## RhCl(PF3)2 + SiH(CH3)3 → RhH(PF3)2 + SiCl(CH3)3 (gas-phase ligand exchange)
r2SCAN-D4 on a saddle from the learned potential OrbMol-v2 results
remark: not checked against measurements; DFT didn't confirm this saddle
electronic energy of the transition state for step 1 of 2 on the singlet pathway relative to the separated reactants: -106.6 kJ mol⁻¹

## oxidative addition W(CO)5(g) + GeH4(g) → WH(GeH3)(CO)5(g)
r2SCAN-D4 on a saddle from the learned potential OrbMol-v2 results
remark: not checked against measurements; DFT didn't confirm this saddle
electronic energy of the transition state for step 2 of 2 on the singlet pathway relative to the separated reactants: 174.2 kJ mol⁻¹

## abstraction SiH3N(CH3)2(g) + F(g) → SiH2N(CH3)2(g) + HF(g)
PBE0-D3(BJ) on a saddle from the learned potential OrbMol-v2 results
remark: not checked against measurements; DFT didn't confirm this saddle
relative electronic energy of the doublet TS (separated reactants = 0): -10.4 kJ mol⁻¹

## oxidative addition MoBr4(g) + CH3OH(g) → MoH(CH3O)Br4(g)
PBE0-D3(BJ) on a saddle from the learned potential OrbMol-v2 results
remark: not checked against measurements; DFT didn't confirm this saddle
transition-state electronic energy relative to the separated reactants, triplet path: 218.5 kJ mol⁻¹

## gas-phase silylation Pt(CH3)3Cp + SiH4 → Pt(SiH3)(CH3)2Cp + CH4
PBE0-D3(BJ) on a saddle from the learned potential OrbMol-v2 results
remark: not checked against measurements; DFT didn't confirm this saddle
electronic energy of the transition state for step 2 of 2 on the singlet pathway relative to the separated reactants: 102.1 kJ mol⁻¹

## abstraction GeH4(g) + Br(g) → GeH3(g) + HBr(g)
ωB97M-V on a saddle from the learned potential OrbMol-v2 results
remark: not checked against measurements; DFT didn't confirm this saddle
relative electronic energy of the doublet TS (separated reactants = 0): -12.5 kJ mol⁻¹

## gas-phase ligand exchange Ir(hfac)(CO)2 + Si2H6 → IrH(CO)2 + CF3C(O)CHC(CF3)OSiH2SiH3, hfac: hexafluoroacetylacetonate
ωB97M-V on a saddle from the learned potential OrbMol-v2 results
remark: not checked against measurements; DFT didn't confirm this saddle
electronic energy of the transition state for step 2 of 2 on the singlet pathway relative to the separated reactants: 97.2 kJ mol⁻¹

## oxidative addition Pt(CH3)2(g) + PH3(g) → PtH(CH3)2(PH2)(g)
ωB97M-V on a saddle from the learned potential OrbMol-v2 results
remark: not checked against measurements; DFT didn't confirm this saddle; strong spin-orbit coupling is left out
electronic energy of the transition state for step 2 of 2 on the singlet pathway relative to the separated reactants: -8.5 kJ mol⁻¹

## gas-phase oxidative addition CuCp + HCl → CuHCpCl
PBE0-D3(BJ) on a saddle from the learned potential OrbMol-v2 results
remark: not checked against measurements; DFT didn't confirm this saddle
electronic energy of the singlet transition state relative to the separated reactants: -39.6 kJ mol⁻¹

## WHCl5 + SiH4 → WH2Cl4 + SiH3Cl (gas-phase ligand exchange)
ωB97M-V on a saddle from the learned potential OrbMol-v2 results
remark: not checked against measurements; DFT didn't confirm this saddle
electronic energy of the singlet transition state relative to the separated reactants: 9.1 kJ mol⁻¹

## the gas-phase oxidative addition CoCl2 + H2O → CoH(OH)Cl2
PBE0-D3(BJ) on a saddle from the learned potential OrbMol-v2 results
remark: not checked against measurements; DFT didn't confirm this saddle
transition-state electronic energy relative to the separated reactants (quartet path): 227.4 kJ/mol

## the gas-phase protolysis Ta(CH3)3Cl2 + N2H4 → Ta(NH2NH)(CH3)3Cl + HCl
ωB97M-V on a saddle from the learned potential OrbMol-v2 results
remark: not checked against measurements; DFT didn't confirm this saddle
electronic energy of the transition state for step 1 of 2 on the singlet pathway relative to the separated reactants: -9.8 kJ mol⁻¹